Computed values

r²SCAN gives brittle cleavage along a (0001) sheet of Zn solutes occupying Ru lattice sites in ruthenium (Ru) (P63/mmc) (Γ_Zn = 3.95 nm⁻² (1 per 4 primitive 2D cells), cell charge q = 0, cleaved between atomic planes spaced by 2.13 Å) (remark: not checked against measurements; r2SCAN probably overstates the clean faces' magnetism) a rigid ΔW_sep per Zn atom (doped minus pure crystal) of -1.32 eV, a critical cleavage stress σc for rigid separation of 34.3 GPa and a relative shift of the maximum traction from the pure-crystal value of -13.4 %.